When Ga4AlBN6 (#146) (at 6 GPa) is calculated with HSE06, the ΔV/V is -2.558 %. When MgZnO2 (#160) (at 2.5 GPa) is calculated with r2SCAN, the ΔV/V is -1.721 %. We ran r2SCAN on Hf6PtAl2 (P-62m) (at 8 GPa) and found that its ΔV/V is -5.388 %. We ran r2SCAN on In6AlAs6Sb (#160) (at 1 GPa) and found that its ΔV/V is -1.693 %. We ran r2SCAN on ScAlN2 (#160) (at 12 GPa) and found that its ΔV/V is -6.090 %. When In4GaAs3Sb2 (R3m) (at 6 GPa) is calculated with r2SCAN, the ΔV/V is -8.962 %. We ran r2SCAN on CsSrH2F (#123) (at 0.5 GPa) and found that its ΔV/V is -1.889 %. We ran r2SCAN on SnGeO4 (#119) (at 5 GPa) and found that its ΔV/V is -2.597 %. When Al2PSb (#160) (at 1 GPa) is calculated with r2SCAN, the ΔV/V is -1.409 %. When Au5Sn (R32) (at 10 GPa) is calculated with r2SCAN, the ΔV/V is -6.162 %. When MnFe2Al3 (#123) (at 8 GPa) is calculated with PBEsol, the ΔV/V is -4.079 %. When B4CO4 (I-4) (at 10 GPa) is calculated with r2SCAN, the ΔV/V is -3.468 %. We ran HSE06 on AgInTe2 (#122) (at 1.5 GPa) and found that its ΔV/V is -3.391 %. We ran r2SCAN on Sn4SiGe5 (#160) (at 2 GPa) and found that its ΔV/V is -3.233 %. We ran r2SCAN on chalcopyrite ZnSnP2 (#122) (at 1 GPa) and found that its ΔV/V is -1.292 %. We ran r2SCAN+D3(BJ) on Hf2ZrS4Te2 (#156) (at 2 GPa) and found that its ΔV/V is -5.361 %. We ran r2SCAN on W2Mo2Si7Ge (#107) (at 1.5 GPa) and found that its ΔV/V is -0.668 %. When SiSe2 (#122) (at 3 GPa) is calculated with r2SCAN, the ΔV/V is -9.654 %. We ran r2SCAN on HfZrZnIn (I4/mmm) (at 10 GPa) and found that its ΔV/V is -7.621 %. We ran r2SCAN+D3(BJ) on ε-InSe (at 4 GPa) and found that its ΔV/V is -9.919 %. When Tl2Ga2S3Te (P3m1) (at 1 GPa) is calculated with r2SCAN+D3(BJ), the ΔV/V is -3.172 %. We ran r2SCAN on GeSi7C2 (#160) (at 6 GPa) and found that its ΔV/V is -4.985 %. When hexagonal close-packed Rh (at 12 GPa) is calculated with r2SCAN, the ΔV/V is -3.811 %. When YWN3 (R3c) (at 2.5 GPa) is calculated with r2SCAN, the ΔV/V is -1.387 %.